MgMn2SnO6 (R3) (temperature: 300 K) was studied in r2SCAN+U, where its phonon frequency below which 50% of the heat is carried for a grain size of 100 nm equals 93 cm^-1 and its phonon frequency below which 90% of the heat is carried for a grain size of 100 nm equals 229 cm^-1. Within DFT (r2SCAN), SrCa2O3 (P-3m1) is found to have a temperature coefficient of the band gap at 300 K of -0.30 meV/K, a zero-point renormalization of the band gap of -362 meV, a total bandgap shift (zero-point + thermal) at 300 K of -390 meV, a temperature-induced bandgap shift from 0 K to 300 K of -28 meV and an isotropic average of the electronic dielectric tensor of 3.50.